Simulation summary

- •Ga≡N3 defect near the interface of SiO2 on polar-face Al0.25Ga0.75N, 0.6 Å into the Al0.25Ga0.75N from interface 1, the metal face, (0001), of Al0.25Ga0.75N against SiO2, total charge 0, reaction: among the atoms of Ga-H + HF, a step that breaks Ga-H and F-H and forms Al-F and H-H: RPBE (remark: one path at one site in one model; an end point may not be fully relaxed; not checked against measurements) E_final − [E(isolated neutral passivated site) + E(HF, gas)] -0.62 eV